Simulation summary

[r2SCAN] Bi2Pd (Fm-3m, No. 225): bulk elastic modulus = 82 GPa
[PBEsol] MgCd2Hg2S5 (R3m, No. 160): bulk elastic modulus = 60 GPa
[PET-OMAD-S (machine-learned potential)] TaWNbRu (F-43m, No. 216): bulk elastic modulus = 242 GPa
[PBEsol] AgAlGeSe2S2 (C2, No. 5): bulk elastic modulus = 39 GPa
[HSE06] V3PtN (Pm-3m, No. 221): bulk elastic modulus = 286 GPa
[SevenNet-l3i5 (machine-learned potential)] Hf3Ni2Cu (P4/mmm, No. 123): bulk elastic modulus = 156 GPa
[HSE06] ordered Ba0.25Ca0.75Si2 (R32, No. 155): bulk elastic modulus = 65 GPa
[PBEsol] CrSi (P213, No. 198): bulk elastic modulus = 222 GPa
[PBEsol] CsKAuP (P21/m, No. 11): bulk elastic modulus = 22 GPa
[GFN1-xTB (tight binding)] In4NPAs2 (I-4): bulk elastic modulus = 60 GPa
[PBEsol] LaSO3Cl (P21/m, No. 11): bulk elastic modulus = 44 GPa
[MACE-MPA-0 (machine-learned potential)] NiRu3 (C2/m): bulk elastic modulus = 273 GPa
[SevenNet-0 (machine-learned potential)] AuAlSeS (P2, No. 3): bulk elastic modulus = 62 GPa
[WC] CuAg3 (Pm-3m, No. 221): bulk elastic modulus = 130 GPa
[HSE06] La3YO (Pm-3m, No. 221): bulk elastic modulus = 53 GPa
[SevenNet-l3i5 (machine-learned potential)] SrZnPd4 (Cmmm, No. 65): bulk elastic modulus = 98 GPa